DFT results

We ran ωB97X-D3(BJ) on the pre-reaction complex of the gas-phase protolysis Ti(CH3)Cl3 + H2O2 → Ti(OOH)Cl3 + CH4 (2S+1 = 1) and found that its Ti-C distance (bond that the reaction breaks) is 2.03 Å, its Ti-C Mayer bond order (bond that the reaction breaks) is 1.20, its H-O distance (bond that the reaction breaks) is 0.98 Å, its H-O Mayer bond order (bond that the reaction breaks) is 0.93, its Ti-O distance (bond that the reaction forms) is 2.30 Å and its Ti-O Mayer bond order (bond that the reaction forms) is 0.32.